According to HSE06, AlLaSeS (Pm, #6) (remark: doubtful: it includes the strain energy of another functional's geometry) has a mixing energy relative to LaAlSe2 and LaAlS2 in the P21/m structure of 14.05 meV per atom.